[PBEsol] CoPtSi4(11-20) slab [R-3m], film thickness 3.9 Å: E_surf = 1.59 J/m²
[WC] sodium chloride (NaCl), (110) surface plane, film thickness 18.1 Å (remark: doubtful: it includes the strain energy of another functional's geometry): E_surf = 0.33 J/m²; vs observed: NaCl (Fm-3m): surface energy = 0.3 J/m² (experimental)
[PBEsol] Ga2AlAs3 [P3m1], (11-20) surface, 4.1 Å film: VBM depth below vacuum = 5.40 eV
[PBE] NiCuAl2 [P4/mmm], (110) surface, 4.1 Å film: E_surf = 1.29 J/m²